Computed values

We ran r2SCAN+rVV10 with independent particles and HSE06's gap, at 589 nm on Cl₃Sc (R3̄) and found that its birefringence at 589 nm, if that lies below the direct gap is 0.042 and its refractive index at 589 nm, if that lies below the direct gap is 1.88.
We ran r²SCAN on double perovskite Ba₂LiO₆Os and found that its largest atomic moment is 0.44 μB, its magnetisation is 0.09 T, its size of the spin polarisation at Fermi level is 93 % and its lead of parallel spins over the best other order is 12 meV per magnetic atom.
We ran r²SCAN on Ag₃C₆CoN₆ (P3̄1m) and found that its energy of formation is 0.4 eV per atom.
When GaHf₂Po₂Sb (P4̄m2) is calculated with r2SCAN+rVV10, the volume is 24 Å³ per atom.
We ran rev-vdW-DF2 on TaWAs4 (Cm) and found that its density is 10.44 g/cm³, its energy above competing phases is 18 meV/atom and its states at Fermi level is 0.45 per eV per atom.
When NdOBr (P4/nmm) (temperature: 300) is calculated with r2SCAN+rVV10, the lattice thermal conductivity in r2SCAN with dispersion forces at 300 K in the best direction is 7.8 W/(m K), the mean lattice thermal conductivity with one isotope of each element at 300 K by the Boltzmann equation in r2SCAN is 5.94 W/(m K), the share of the heat-carrying phonons' scattering that is by four-phonon collisions at 300 K by the Boltzmann equation in r2SCAN is 9 % and the free path beyond which half of the heat is carried at 300 K by the Boltzmann equation in r2SCAN is 17.9 nm.
When AgAuO₃ (Cc) is calculated with at 0 K, r2SCAN+rVV10, the largest clamped Pockels coefficient r is 7.46 pm/V, the largest clamped n³r is 211.6 pm/V and the clamped n³r over the permittivity along the field in the best direction is 20.28 pm/V.
We ran HSE06 on PdSeBr2 (P-1) and found that its computed least direct gap is 1.96 eV.
When Cl₃HS₃Zr₂ (P1) is calculated with r2SCAN+rVV10, the volume is 24 Å³ per atom.
We ran r2SCAN+rVV10 on WMoO6 (R3) and found that its volume is 13 Å³ per atom.
When HHfNbS₄ (P6₃/mmc) is calculated with r2SCAN+D4, the volume is 18 Å³ per atom.
We ran r²SCAN on Al₃BeHfSc (R3̄m) and found that its net moment is 0.0 μB per atom.